Computed values

RhInGa3 (space group P1) was studied in DFT-r2SCAN, where its imaginary dielectric function ε$_{2}$ (interband only) at 3 eV equals 15 and its imaginary dielectric function ε$_{2}$ (interband only) at 5 eV equals 6.5.
Pt$_{6}$PdCaSr$_{2}$B$_{2}$ (space group No. 166) was studied in DFT-r2SCAN, where its imaginary dielectric function ε$_{2}$ (interband only) at 3 eV equals 11 and its imaginary dielectric function ε$_{2}$ (interband only) at 5 eV equals 5.8.
Within DFT-r2SCAN, Cu$_{2}$HfMg (space group No. 225) is found to have an imaginary dielectric function ε$_{2}$ (interband only) at 3 eV of 12 and an imaginary dielectric function ε$_{2}$ (interband only) at 5 eV of 10.
AgZr$_{3}$O (space group No. 63) was studied in DFT-r2SCAN, where its imaginary dielectric function ε$_{2}$ (interband only) at 0.5 eV equals 46, its imaginary dielectric function ε$_{2}$ (interband only) at 0.75 eV equals 26, its imaginary dielectric function ε$_{2}$ (interband only) at 1 eV equals 25, its imaginary dielectric function ε$_{2}$ (interband only) at 1.25 eV equals 29, its imaginary dielectric function ε$_{2}$ (interband only) at 1.5 eV equals 30 and its imaginary dielectric function ε$_{2}$ (interband only) at 2 eV equals 26.
La5PdAu2 (space group Pbam) was studied in DFT-r2SCAN, where its imaginary dielectric function ε$_{2}$ (interband only) at 3 eV equals 7.4 and its imaginary dielectric function ε$_{2}$ (interband only) at 5 eV equals 6.2.
Within DFT-r2SCAN, Mg4In7Al (space group P-3m1) is found to have an imaginary dielectric function ε$_{2}$ (interband only) at 3 eV of 6.5 and an imaginary dielectric function ε$_{2}$ (interband only) at 5 eV of 1.1.
Within DFT-r2SCAN, Hf$_{3}$CaN$_{4}$ (space group No. 194) is found to have an imaginary dielectric function ε$_{2}$ (interband only) at 0.5 eV of 13, an imaginary dielectric function ε$_{2}$ (interband only) at 0.75 eV of 4.1, an imaginary dielectric function ε$_{2}$ (interband only) at 1 eV of 26, an imaginary dielectric function ε$_{2}$ (interband only) at 1.25 eV of 17, an imaginary dielectric function ε$_{2}$ (interband only) at 1.5 eV of 13 and an imaginary dielectric function ε$_{2}$ (interband only) at 2 eV of 2.8.
BiInAg$_{6}$ (space group No. 25) was studied in DFT-r2SCAN, where its imaginary dielectric function ε$_{2}$ (interband only) at 3 eV equals 11 and its imaginary dielectric function ε$_{2}$ (interband only) at 5 eV equals 3.8.
Within DFT-r2SCAN, CrWV$_{2}$ (space group No. 225) is found to have an imaginary dielectric function ε$_{2}$ (interband only) at 3 eV of 24 and an imaginary dielectric function ε$_{2}$ (interband only) at 5 eV of 15.
CuY$_{6}$Te$_{5}$ (space group No. 12) was studied in r²SCAN+rVV10, where its imaginary dielectric function ε$_{2}$ (interband only) at 3 eV equals 6.1 and its imaginary dielectric function ε$_{2}$ (interband only) at 5 eV equals 8.7.
ZnAuIrHf (space group No. 119) was studied in DFT-r2SCAN, where its imaginary dielectric function ε$_{2}$ (interband only) at 3 eV equals 15 and its imaginary dielectric function ε$_{2}$ (interband only) at 5 eV equals 11.
Within DFT-r2SCAN, HfTi5C6 (space group C2/m) is found to have an imaginary dielectric function ε$_{2}$ (interband only) at 3 eV of 16 and an imaginary dielectric function ε$_{2}$ (interband only) at 5 eV of 11.
TiScCuS$_{4}$ (space group No. 74) was studied in DFT-r2SCAN, where its imaginary dielectric function ε$_{2}$ (interband only) at 0.5 eV equals 5.5, its imaginary dielectric function ε$_{2}$ (interband only) at 0.75 eV equals 4.5, its imaginary dielectric function ε$_{2}$ (interband only) at 1 eV equals 5.7, its imaginary dielectric function ε$_{2}$ (interband only) at 1.25 eV equals 8.5, its imaginary dielectric function ε$_{2}$ (interband only) at 1.5 eV equals 13 and its imaginary dielectric function ε$_{2}$ (interband only) at 2 eV equals 12.
Y$_{4}$BSe$_{2}$S (space group No. 119) was studied in DFT-r2SCAN, where its imaginary dielectric function ε$_{2}$ (interband only) at 3 eV equals 6.1 and its imaginary dielectric function ε$_{2}$ (interband only) at 5 eV equals 5.6.
Within DFT-r2SCAN, In$_{5}$RhMg$_{2}$ (space group No. 63) is found to have an imaginary dielectric function ε$_{2}$ (interband only) at 0.5 eV of 100, an imaginary dielectric function ε$_{2}$ (interband only) at 0.75 eV of 83, an imaginary dielectric function ε$_{2}$ (interband only) at 1 eV of 63, an imaginary dielectric function ε$_{2}$ (interband only) at 1.25 eV of 52, an imaginary dielectric function ε$_{2}$ (interband only) at 1.5 eV of 45 and an imaginary dielectric function ε$_{2}$ (interband only) at 2 eV of 27.
InNi$_{2}$Sm$_{2}$ (space group No. 65) was studied in DFT-r2SCAN, where its imaginary dielectric function ε$_{2}$ (interband only) at 0.5 eV equals 61, its imaginary dielectric function ε$_{2}$ (interband only) at 0.75 eV equals 49, its imaginary dielectric function ε$_{2}$ (interband only) at 1 eV equals 31, its imaginary dielectric function ε$_{2}$ (interband only) at 1.25 eV equals 27, its imaginary dielectric function ε$_{2}$ (interband only) at 1.5 eV equals 23 and its imaginary dielectric function ε$_{2}$ (interband only) at 2 eV equals 18.
Within DFT-r2SCAN, RhAuSe$_{4}$ (space group No. 10) is found to have an imaginary dielectric function ε$_{2}$ (interband only) at 0.5 eV of 0.00, an imaginary dielectric function ε$_{2}$ (interband only) at 0.75 eV of 1.1, an imaginary dielectric function ε$_{2}$ (interband only) at 1 eV of 6.6, an imaginary dielectric function ε$_{2}$ (interband only) at 1.25 eV of 11, an imaginary dielectric function ε$_{2}$ (interband only) at 1.5 eV of 17 and an imaginary dielectric function ε$_{2}$ (interband only) at 2 eV of 20.
Within DFT-r2SCAN, MnFeAl (space group P4/nmm) is found to have an imaginary dielectric function ε$_{2}$ (interband only) at 0.5 eV of 76, an imaginary dielectric function ε$_{2}$ (interband only) at 0.75 eV of 53, an imaginary dielectric function ε$_{2}$ (interband only) at 1 eV of 39, an imaginary dielectric function ε$_{2}$ (interband only) at 1.25 eV of 29, an imaginary dielectric function ε$_{2}$ (interband only) at 1.5 eV of 23 and an imaginary dielectric function ε$_{2}$ (interband only) at 2 eV of 19.
InPdNb$_{2}$ (space group No. 51) was studied in DFT-r2SCAN, where its imaginary dielectric function ε$_{2}$ (interband only) at 0.5 eV equals 84, its imaginary dielectric function ε$_{2}$ (interband only) at 0.75 eV equals 61, its imaginary dielectric function ε$_{2}$ (interband only) at 1 eV equals 46, its imaginary dielectric function ε$_{2}$ (interband only) at 1.25 eV equals 33, its imaginary dielectric function ε$_{2}$ (interband only) at 1.5 eV equals 26 and its imaginary dielectric function ε$_{2}$ (interband only) at 2 eV equals 21.
Within DFT-r2SCAN, Co$_{2}$FeScC (space group No. 123) is found to have an imaginary dielectric function ε$_{2}$ (interband only) at 0.5 eV of 56, an imaginary dielectric function ε$_{2}$ (interband only) at 0.75 eV of 47, an imaginary dielectric function ε$_{2}$ (interband only) at 1 eV of 28, an imaginary dielectric function ε$_{2}$ (interband only) at 1.25 eV of 28, an imaginary dielectric function ε$_{2}$ (interband only) at 1.5 eV of 19 and an imaginary dielectric function ε$_{2}$ (interband only) at 2 eV of 20.
Within DFT-r2SCAN, CaIr2Zn2B (space group P4/mmm) is found to have an imaginary dielectric function ε$_{2}$ (interband only) at 0.5 eV of 12, an imaginary dielectric function ε$_{2}$ (interband only) at 0.75 eV of 12, an imaginary dielectric function ε$_{2}$ (interband only) at 1 eV of 12, an imaginary dielectric function ε$_{2}$ (interband only) at 1.25 eV of 15, an imaginary dielectric function ε$_{2}$ (interband only) at 1.5 eV of 17 and an imaginary dielectric function ε$_{2}$ (interband only) at 2 eV of 10.
Within DFT-r2SCAN, HfZr3Ru4 (space group R-3m) is found to have an imaginary dielectric function ε$_{2}$ (interband only) at 3 eV of 19 and an imaginary dielectric function ε$_{2}$ (interband only) at 5 eV of 14.
Within DFT-r2SCAN, MnCoNiGe (space group F-43m) is found to have an imaginary dielectric function ε$_{2}$ (interband only) at 0.5 eV of 20, an imaginary dielectric function ε$_{2}$ (interband only) at 0.75 eV of 5.4, an imaginary dielectric function ε$_{2}$ (interband only) at 1 eV of 3.4, an imaginary dielectric function ε$_{2}$ (interband only) at 1.25 eV of 3.7, an imaginary dielectric function ε$_{2}$ (interband only) at 1.5 eV of 4.9 and an imaginary dielectric function ε$_{2}$ (interband only) at 2 eV of 19.
Rh$_{2}$FeMgC (space group No. 123) was studied in DFT-r2SCAN, where its imaginary dielectric function ε$_{2}$ (interband only) at 0.5 eV equals 37, its imaginary dielectric function ε$_{2}$ (interband only) at 0.75 eV equals 41, its imaginary dielectric function ε$_{2}$ (interband only) at 1 eV equals 29, its imaginary dielectric function ε$_{2}$ (interband only) at 1.25 eV equals 32, its imaginary dielectric function ε$_{2}$ (interband only) at 1.5 eV equals 26 and its imaginary dielectric function ε$_{2}$ (interband only) at 2 eV equals 19.